First-principles data

Crystal & Space group & Case & Method & Calculated band gap [eV] \\
\hline
Hg$_2$TeSe & P3m1, no. 156 & 2 + 2 superlattice & LAK & 0.00 \\